Computed values

compound & system & functional & remark & Arrhenius Ea for molecular desorption at 250 °C [eV] & log10(A_des / s⁻¹) for molecular desorption at 250 °C & log10 of the first-order rate constant for molecular desorption in s⁻¹ at 150 °C & log10 of the first-order rate constant for molecular desorption in s⁻¹ at 250 °C & log10 of the first-order rate constant for molecular desorption in s⁻¹ at 350 °C \\
\hline
bare TiN(100) surface & bis(ethylcyclopentadienyl)ruthenium adsorbed on a full inhibitor layer of methanesulfonic acid (bound by MeSO3H → CH3SO3* + ½ H2; 5.6 per nm²), less one molecule per cell,, 1.78 nm² periodic slab model & transition-state theory on r2SCAN+rVV10 & not checked against measurements; with estimated vibrations & 0.77 & 18.2 & 9.1 & 10.9 & 12.0 \\